r²SCAN+rVV10 predicts that a free-standing (-111) film of 5 cation layers cut from monoclinic (P21/c) Hf0.5Zr0.5O2 (Hf and Zr in alternate planes, with 1 H2O taken up on each face per 44 Å² cell) (remark: not checked against measurements) has a surface stress along the 6.73 Å cell edge (tensile positive) of 2.40 N/m, an in-plane surface stress normal to the 6.73 Å lattice vector (positive = tensile) of 2.80 N/m and an absolute value of the shear surface stress τ_xy with x parallel to the 6.73 Å lattice vector of 0.07 N/m.